DFT results

Mo(C6H6)2 adsorbed on a full inhibitor layer of (dimethylamino)trimethylsilane (bound by SiMe3(NMe2) + H* → SiC3H9* + C2H7N; 2.8 per nm²), less one molecule per cell, on amorphous SiO2 with 4.1 OH per 100 Å² of surface (1.45 nm² cell, gas at 10 Pa) was studied in transition-state theory on r2SCAN+rVV10 (remark: not checked against measurements; a structure isn't fully relaxed; one patch of a glass that a learned potential made; the slab has a lower form; with estimated vibrations), where its log10 of the equilibrium fractional coverage by the intact molecule at 250 °C, ignoring reactions equals -6.5.